With r²SCAN, we obtain for KNaIrBr6 (P312, No. 149) a T_Curie of 69 K, a mean-field ordering temperature of 100 K, a Curie–Weiss temperature of 100 K, a quadratic spin-wave dispersion coefficient of 336 meV Å² and an Aex of 0.47 pJ/m. Calculations on W on Ta's site in Ba3MgTa2O9 (P-3m1) with r²SCAN with HSE06 band edges (remark: further charges may be stable) yield a trap level Et − Ev (1+/0) of 3.89 eV, a trap depth Ec − Et (1+/0) of 0.96 eV, a trap level Et − Ev (0/1−) of 4.27 eV, a trap depth Ec − Et (0/1−) of 0.59 eV, a trap level Et − Ev (1−/2−) of 4.56 eV and a trap depth Ec − Et (1−/2−) of 0.29 eV. Calculations on Pt4Cu7Au (P-3m1, No. 164) with r²SCAN yield an EFG tensor eigenvalue Vzz for Au of 9.40 ×10²¹ V/m², an asymmetry parameter of the electric field gradient at Au of 0.00, an unsigned quadrupole coupling constant (QCC) of Au of 124 MHz and a highest Au NQR frequency of 62.1 MHz. Calculations on BaPd(SeO3)2 (C2/c, No. 15) with r²SCAN yield a one-dimensional r.m.s. amplitude of vibration of barium atoms at 298 K of 0.116 Å, a one-dimensional r.m.s. amplitude of vibration of palladium atoms at 298 K of 0.108 Å, a one-dimensional r.m.s. amplitude of vibration of selenium atoms at 298 K of 0.115 Å and a one-dimensional r.m.s. amplitude of vibration of oxygen atoms at 298 K of 0.143 Å. Calculations on MgCu2 Laves phase with SCAN yield a longitudinal velocity of sound of 5.18 km/s, a speed of sound (shear) of 2.69 km/s and a TD of 372 K. When it is measured, the Debye temperature is 336 K (C15, from elastic constants). With r²SCAN, we obtain for MgNi6In5 (Immm, No. 71) a yellowness (b*) of 7. With r²SCAN+rVV10, we obtain for PuSb (P4/mmm, No. 123) a ρ × λ (worst axis) of 31.4 ×10⁻¹⁶ Ω m² and a transport spin polarisation of -33 %. With r²SCAN, we obtain for Ca3Ir4Ge4 (I-43m, No. 217) an EFG tensor eigenvalue Vzz for Ir of -6.58 ×10²¹ V/m² and an asymmetry parameter of the electric field gradient at Ir of 0.00. Calculations on Ca4C3S (R3m) with r²SCAN+rVV10 yield a ρ × λ (worst axis) of 862 ×10⁻¹⁶ Ω m² and a transport spin polarisation of 100 %. Calculations on CsMnBi (P4/nmm) with r²SCAN yield a Néel point of 230 K and a fastest spin-wave speed of 22 km/s. Calculations on SrIrPtAl2 (P4/nmm, No. 129) with r²SCAN yield an unsigned quadrupole coupling constant (QCC) of Ir of 597 MHz, a highest Ir NQR frequency of 299 MHz, an EFG tensor eigenvalue Vzz for Pt of -9.28 ×10²¹ V/m² and an asymmetry parameter of the electric field gradient at Pt of 0.00. With r²SCAN+SOC, we obtain for LaFeCoSi2 (I-4m2, No. 119) a mL(Fe) with spins along the c direction of 0.039 μB, an orbital moment per Fe atom (M ∥ a) of 0.059 μB and an orbital moment per Co atom (M ∥ a) of 0.046 μB. Calculations on Ba3Lu2OsO9 (P-3m1, No. 164) with r²SCAN yield an unsigned quadrupole coupling constant (QCC) of Os of 74.0 MHz and a highest Os NQR frequency of 37.0 MHz. With r²SCAN+rVV10 with HSE06 band edges, we obtain for stannite Cu2CdGeTe4(110) on a β-KBiS2(10-14) substrate (remark: this method missed its lab check) an electron barrier from KBiS2 into Cu2CdGeTe4 of 0.18 eV. Calculations on Ga13Se87 glass (at.%) with r²SCAN with HSE06's shift yield a calculated Tauc gap of 1.435 eV. With r²SCAN with HSE06 band edges, we obtain for La on InAlAs2(001) (remark: this method failed a lab check: a barrier's change between two contacts on one III–V crystal; this method failed a lab check: a barrier's change between two nitrides or other such compounds on Si or Ge) an electron barrier height of -0.01 eV.